Calculated properties

## Mn₅FeCo₂Ni₄ (P4/mmm)
r2SCAN results
largest atomic moment: 3.69 μB
magnetisation: 2.25 T
size of the spin polarisation at Fermi level: 35 %
lead of parallel spins over the best other order: 72 meV per magnetic atom

## Ti₃Si (P4₂/n)
r2SCAN results
largest atomic moment: 0.60 μB
magnetisation: 0.00 T
size of the spin polarisation at Fermi level: 0.00 %
lead of parallel spins over the best other order: -19 meV per magnetic atom

## YU2C3 (I4/mmm)
r2SCAN results
largest atomic moment: 1.13 μB
magnetisation: 0.00 T
size of the spin polarisation at Fermi level: 0.00 %
lead of parallel spins over the best other order: -35 meV per magnetic atom

## La₃Ti₄O₁₂ (Pnma)
r2SCAN results
remark: the magnetic order is undecided
largest atomic moment: 0.18 μB
magnetisation: 0.05 T
size of the spin polarisation at Fermi level: 80 %
lead of parallel spins over the best other order: 1 meV per magnetic atom

## Lu₆CuSn₂ (P6̄2m)
r2SCAN+rVV10 results
largest atomic moment: 0.29 μB
magnetisation: 0.20 T
size of the spin polarisation at Fermi level: 58 %
lead of parallel spins over the best other order: 20 meV per magnetic atom

## Sc₆CuSn₂ (P6̄2m)
r2SCAN+rVV10 results
largest atomic moment: 0.48 μB
magnetisation: 0.27 T
size of the spin polarisation at Fermi level: 48 %
lead of parallel spins over the best other order: 16 meV per magnetic atom

## Fe₆Si₂N (I4/mmm)
r2SCAN results
largest atomic moment: 2.42 μB
magnetisation: 0.00 T
size of the spin polarisation at Fermi level: 0.00 %
lead of parallel spins over the best other order: -60 meV per magnetic atom

## Zn2Mn3Cr4SbS8 (P31m)
r2SCAN results
largest atomic moment: 4.20 μB
magnetisation: 0.00 T
size of the spin polarisation at Fermi level: 0.00 %
lead of parallel spins over the best other order: -16 meV per magnetic atom

## Fe₂CoB₂ (P4/mbm)
r2SCAN results
largest atomic moment: 2.36 μB
magnetisation: 1.68 T
size of the spin polarisation at Fermi level: 45 %
lead of parallel spins over the best other order: 116.4 meV per magnetic atom